At the HISS level, the (110) RhSrKH6 surface in F-43m (5.4 Å film) shows a calculated min. direct gap of 5.133 eV.

According to r2SCAN, the (11-20) surface of CoPt3 in R-3m (13.6 Å film) has a magnetic moment of 0.77 μB/atom.